Simulation summary

lanthanum palladium aluminum silicide (La<sub>2</sub>Pd<sub>4</sub>Al<sub>3</sub>Si) (P-4m2)
functional: HISS
V/N: 19.3 A^3/atom

Ge<sub>6</sub>HfSe<sub>8</sub> (R-3)
functional: r2SCAN+rVV10
mass per unit volume: 5.301 g/cm^3
average nearest-neighbour interatomic distance: 2.551 Å
cell length a: 9.157 Å
unit cell dimension c: 16.12 Å
mean distance d<sub>avg</sub> of the 6 nearest atoms from the Hf site: 2.688 Å

Zr<sub>8</sub>Cu<sub>2</sub>AsP (P4/m), under an applied pressure of 20 GPa
functional: OFR2
DOS near E<sub>F</sub> (about ±0.4 eV): 0.773 states/eV per atom

lithium strontium arsenide (Li<sub>4</sub>SrAs<sub>2</sub>) (R-3m)
functional: PBEsol+D3(BJ)
hole conductivity effective mass (directional harmonic mean): 0.337 mₑ